Computed values

## RuIr2Cu2Al4 (I-4m2), (100) slab, 8.1 Å slab
optB88-vdW results
WF: 4.27 eV